{"compound": "Mg₄ZnS₄Se", "space_group": "#160", "method": "SevenNet-0 (machine-learned potential)", "remark": "without LO-TO splitting", "highest Γ-point phonon frequency [cm^-1]": 343}
{"compound": "Cd2SnS2Te", "space_group": "P-3m1", "method": "PET-OMAD-S (machine-learned potential)", "remark": "without LO-TO splitting", "highest Γ-point phonon frequency [cm^-1]": 210}
{"compound": "Au5Bi", "space_group": "P2/m", "method": "HSE06", "remark": "doubtful: it relaxed to a cell whose proportions differ from the given one's by over 8%; without LO-TO splitting", "highest Γ-point phonon frequency [cm^-1]": 112}
{"compound": "Hf₂Co₃Zn", "space_group": "#164", "method": "SevenNet-0 (machine-learned potential)", "remark": "without LO-TO splitting", "highest Γ-point phonon frequency [cm^-1]": 207}
{"compound": "Ga₅Al₃Bi₈", "space_group": "#160", "method": "PET-OMAD-S (machine-learned potential)", "remark": "without LO-TO splitting", "highest Γ-point phonon frequency [cm^-1]": 291}
{"compound": "Co₂PtPd₈", "space_group": "#12", "method": "MACE-MPA-0 (machine-learned potential)", "remark": "without LO-TO splitting", "highest Γ-point phonon frequency [cm^-1]": 198}
{"compound": "Rh₃Co₄Ni", "space_group": "#25", "method": "SevenNet-0 (machine-learned potential)", "remark": "without LO-TO splitting", "highest Γ-point phonon frequency [cm^-1]": 259}
{"compound": "La₂Ni₄CoSi₃", "space_group": "#115", "method": "SevenNet-l3i5 (machine-learned potential)", "remark": "without LO-TO splitting", "highest Γ-point phonon frequency [cm^-1]": 322}
{"compound": "TaSbO5", "space_group": "Pmc21", "method": "GGA-PBEsol", "remark": "without LO-TO splitting", "highest Γ-point phonon frequency [cm^-1]": 974}
{"compound": "Y₂Ni₂Ga₃", "space_group": "#12", "method": "PET-OMat-S (machine-learned potential)", "remark": "without LO-TO splitting", "highest Γ-point phonon frequency [cm^-1]": 220}
{"compound": "Mg₅RhZn", "space_group": "#123", "method": "HSE12s", "remark": "without LO-TO splitting", "highest Γ-point phonon frequency [cm^-1]": 290}
{"compound": "HfZrTi₂Fe₂Ru₂", "space_group": "#115", "method": "SevenNet-l3i5 (machine-learned potential)", "remark": "without LO-TO splitting", "highest Γ-point phonon frequency [cm^-1]": 265}
{"compound": "ZnB₂SiO₆", "space_group": "#148", "method": "CHGNet 0.3.0 (machine-learned potential)", "remark": "without LO-TO splitting", "highest Γ-point phonon frequency [cm^-1]": 1203}
{"compound": "TiMo₂", "space_group": "#227", "method": "GGA-PBEsol", "remark": "without LO-TO splitting", "highest Γ-point phonon frequency [cm^-1]": 373}
{"compound": "rocksalt ytterbium arsenide", "method": "LDA", "remark": "without LO-TO splitting", "highest Γ-point phonon frequency [cm^-1]": 179}
{"compound": "Ba₄Pd₄Li₃CuZn₄", "space_group": "#160", "method": "GGA-PBEsol", "remark": "without LO-TO splitting", "highest Γ-point phonon frequency [cm^-1]": 365}
{"compound": "SrEuAg₄Sn₄", "space_group": "#99", "method": "SevenNet-l3i5 (machine-learned potential)", "remark": "without LO-TO splitting", "highest Γ-point phonon frequency [cm^-1]": 161}
{"compound": "Mg3BN3", "space_group": "P4/mmm", "system": "-0.75% biaxial strain in the (100) plane", "method": "PET-MAD-S 1.6 (machine-learned potential)", "remark": "without LO-TO splitting", "highest Γ-point phonon frequency [cm^-1]": 1765}
{"compound": "ReFe₂Si₃", "space_group": "#65", "method": "LDA", "remark": "without LO-TO splitting", "highest Γ-point phonon frequency [cm^-1]": 460}
{"compound": "Mg₄Co₈Al₃Si", "space_group": "#221", "method": "SevenNet-l3i5 (machine-learned potential)", "remark": "without LO-TO splitting", "highest Γ-point phonon frequency [cm^-1]": 366}
{"compound": "COTe", "space_group": "#160", "system": "[112̄0] axis strained uniaxially by +2%", "method": "optB88-vdW", "remark": "doubtful: the differences between the cells may be largely numerical noise or rounding; without LO-TO splitting", "highest Γ-point phonon frequency [cm^-1]": 1863}
{"compound": "CaClI", "space_group": "#12", "method": "rev-vdW-DF2", "remark": "without LO-TO splitting", "highest Γ-point phonon frequency [cm^-1]": 237}
{"compound": "CsNaGeF₆", "space_group": "#149", "method": "GGA-PBEsol", "remark": "without LO-TO splitting", "highest Γ-point phonon frequency [cm^-1]": 576}
{"compound": "Hf₃VC₃N", "space_group": "#160", "method": "PET-MAD-S 1.6 (machine-learned potential)", "remark": "without LO-TO splitting", "highest Γ-point phonon frequency [cm^-1]": 702}